First-principles data

crystal, space group, system, theory, remark, result
Ca2Cu2Ga, C2/c, "(100)-oriented surface, thickness t = 13.7 Å", DFT (LDA), -, E_vac − EF 2.79 eV
Mg2CdHgTe4, I-4, "iodine substituting for tellurium (I_Te), substituted fraction x = 1/16", PBEsol+D3, doubtful: it includes the strain energy of another functional's geometry, substitution energy 0.26 eV
Pd5AgP, P4/mmm, "Cd substituting for Ag, 1 in 4", DFT-PBEsol, -, density of states within about 0.4 eV of the Fermi energy 0.530 states/eV per atom
ordered CdSe0.5Te0.5, Pmc21, "(010)-oriented surface, thickness t = 7.7 Å", vdW-DF3-opt1, -, conduction band minimum below the vacuum level 4.48 eV
VPt3Te8, P-3m1, -, HSE06+D3(BJ), -, maximum atom-resolved spin moment 2.090 μ_B
La4PtNi2Pd, Pmm2, -, optB88-vdW, doubtful: it includes the strain energy of another functional's geometry, ΔEf -0.73 eV per atom
VTe2, R3m, "sheet, 2 ML", r²SCAN+D3(BJ), -, maximum atom-resolved spin moment 1.235 μ_B
InGaSSe, P2/m, "(100)-oriented surface, thickness t = 14.2 Å", DFT (LDA), doubtful: it includes the strain energy of another functional's geometry, E_surf 0.77 J m⁻²
Ta3Mo8, C2/m, -, PET-MAD-S 1.6 (machine-learned potential), -, V/N 16.3 Å3/atom
AgGaP2Se6, P-31c, "germanium substituting for gallium (Ge_Ga), substituted fraction x = 1/4", r²SCAN+D3(BJ), -, a 6.379 Å; unit-cell edge length c 13.32 Å; average bond length at the dopant site (6 nearest neighbors) 2.706 Å; lattice volume change on a per-atom basis 0.125 %
MgMnCo3O8, C2, "neutral He interstitial, 26-atom cell, from the pure elements", N12, doubtful: it includes the strain energy of another functional's geometry, formation energy 0.80 eV
Mg4LaY, F-43m, "Ag substituting for Mg, 1 in 32", DFT-PBEsol, -, substitution energy -0.38 eV
Fe2Al3Si, Fd-3m, "germanium substituting for silicon (Ge_Si), substituted fraction x = 1/4", DFT-r2SCAN, -, substitution energy 1.07 eV
TiTaW4, Cmmm, "(100) surface, 4.5 Å film", EAM (force field), -, E_surf 2.14 J m⁻²
Pt8Pd, -, "(110) film, film thickness ~12 Å, {100}-oriented with respect to the parent cubic axes", DFT-r2SCAN, -, density of states within about 0.2 eV of the Fermi energy 1.754 states/eV per atom
HgBi2, P-3m1, "(10-11)-oriented surface, thickness t = 9.4 Å", v2-sregTM, -, E_vac − EF 4.04 eV
AgAl, P3m1, "zinc substituting for aluminum (Zn_Al) (site 1 of 3), 16.7% Zn doping", DFT-r2SCAN, -, a 2.915 Å; unit-cell edge length c 13.34 Å; average bond length at the dopant site (12 nearest neighbors) 2.827 Å; lattice volume change on a per-atom basis -0.927 %
In2Ga2Al3P7, R3m, "neutral In vacancy (site 1 of 2), 42-atom cell", LAK, "doubtful: the moment doesn't fit the electron count, so bands are partly filled on this k-mesh", M_tot per cell 1.214 μ_B; maximum atom-resolved spin moment 0.383 μ_B
rhombohedral InSe, -, "lead substituting for selenium (Pb_Se) (site 2 of 2), substituted fraction x = 1/14", r²SCAN+D3(BJ), -, a 4.098 Å; unit-cell edge length c 24.70 Å; average bond length at the dopant site (3 nearest neighbors) 2.806 Å; lattice volume change on a per-atom basis 1.291 %
IrIn3, Cmcm, "(010)-oriented surface, thickness t = 9.6 Å", optB88-vdW, -, E_vac − EF 4.19 eV
ReSeTe, F-43m, -, DFT-HSE06, -, computed smallest direct gap 1.124 eV
ScAuIn, P63/mmc, "(10-10)-oriented surface, thickness t = 8.3 Å", SOGGA, -, computed electronic band gap 0.00 eV
CoPt8, I4/mmm, "(100)-oriented surface, thickness t = 8.2 Å", MACE-MPA-0 (machine-learned potential), -, E_surf 2.08 J m⁻²
Ba6PtS5, C2/m, "neutral Ba vacancy (site 2 of 2), 36-atom cell", DFT-r2SCAN, -, computed widest gap in the density of states around EF 2.706 eV; computed E_gap (HOMO-LUMO) 0.000 eV